DFT results

Crystal & System & Functional & Remark & Result \\
\hline
I abstraction from SiI3N(C(CH3)(NCH3))(CH3)* by the Si-terminated RhSi(011) surface (MnP-type, b < a < c) to give SiI2N(C(CH3)(NCH3))(CH3)* and I* & - & harmonic transition-state theory on rev-vdW-DF2 & this method missed its lab check on barriers & log10 of the backward rate constant in s⁻¹ (300 °C, per site at unit coverages) -5.8; log10 of the reaction probability per collision from the gas (300 °C) 0.0 \\
gaseous H2CN & name: methaniminyl radical & ωB97M-V//ωB97X-D3(BJ) & - & change in the cation's energy on relaxing from the neutral's geometry (the cation is rearranged) -3.16 eV; change in the anion's energy on relaxing from the neutral's geometry -0.09 eV \\